First-principles data

The band of the O-H stretch of OH bonded to Hf and O (one mode per cell) at the reacting site after the step O-HfCl3* + H2O2 → O-HfCl2(OOH)* + HCl (earlier: HfCl4 binds at O-H and loses Cl as HCl) on α-cristobalite SiO2(101) with 4.9 single silanols per nm² (1.6 nm² cell) was studied in HSE06-D3(BJ) (remark: not checked against measurements; the product may have lower forms), where its infrared intensity (per cell, field normal to the surface) equals 55 km/mol.